Computed values

C11H10Cl2CuIN2S2 (space group P-1, No. 2) by r2SCAN+rVV10 → occupation n_2p per C atom 2.5, centre of gravity of the occupied C 2p states with respect to the top of the valence band -6.48 eV, occupation n_3p per S atom 3.7, centre of gravity of the occupied S 3p states with respect to the top of the valence band -4.66 eV, occupation n_5p per I atom 5.6, centre of gravity of the occupied I 5p states with respect to the top of the valence band -2.51 eV
Sr5OS4 (space group I4, No. 79) by HSE06 → calculated smallest direct gap 3.93 eV, calculated band gap with SOC 3.62 eV
Heusler Co2TiAl by r2SCAN → R(450 nm) 53 %, R(550 nm) 49 %, R(633 nm) 48 %, R(650 nm) 48 %
Tl3Nd2DyS6 (space group C2/m, No. 12) by HSE06 (remark: 4f levels left out) → calculated smallest direct gap 2.67 eV, calculated band gap with SOC 2.17 eV, calculated SOC-corrected minimum direct gap 2.50 eV
C8H10N6O2 (space group P21/c, No. 14) by r2SCAN+rVV10 → conduction-band effective mass at 17° from the c axis 7.7 m_0
Ba2AuAl6Si4 (space group R-3m, No. 166) by r2SCAN → calculated band gap with SOC 0.00 eV
Na4Y3US8 (space group R-3m) by r2SCAN → U-site μ_spin magnitude (incl. SOC) 2.38 μ_B
K2MgPd3F12 (space group C2/m) by r2SCAN → average Bader volume per K atom 22.3 Å^3, average Bader volume per Mg atom 4.4 Å^3, average Bader volume per Pd atom 13.0 Å^3, average Bader volume per F atom 15.3 Å^3
LaGeSe3 (space group P21/c, No. 14) by HSE06 → calculated E_gap 2.26 eV
Ba3Au2Sb2 (space group C2/m) by r2SCAN+rVV10 → wavelength of the reflectance dip 690 nm, reflectivity at the dip 30 %
ScCo3B2 (space group P6/mmm, No. 191) by r2SCAN → Fermi-level DOS projected onto Sc 3d orbitals (per eV per Sc atom) 0.22, Fermi-level DOS projected onto Co 3d orbitals (per eV per Co atom) 0.41, Fermi-level DOS projected onto B 2p orbitals (per eV per B atom) 0.17
Ni6Zn5Ga (space group P2/m) by r2SCAN → ε′(633 nm) -8.8, imaginary relative permittivity (2nk) at 633 nm 14
NASICON-type RbSn2(PO4)3, recoil-free γ-ray resonance absorption by tin-119 by r2SCAN → site-averaged isomer shift δIS (CaSnO3 or SnO2 reference) -0.29 mm/s
CsRb2AsS4 (space group I-42m, No. 121) by r2SCAN+rVV10 → energy separation ΔE to the next valence band 0.00 eV
Ca2AgAl7 (space group P-4m2, No. 115) by r2SCAN → volume 20.8 Å³/atom
RbClF4 (space group I4/mcm, No. 140) by r2SCAN shifted to the HSE06 gap → threshold energy for direct absorption of 1 per micrometer 5.97 eV, calculated absorption threshold measured from the band-gap energy 0.44 eV, threshold energy for direct absorption of 10 per micrometer 6.55 eV, optical absorption coefficient for vertical transitions at a wavelength of 589 nm 0.00 per μm, ideal solar cell efficiency for a 0.5 μm thick absorber with direct absorption only 0.0 %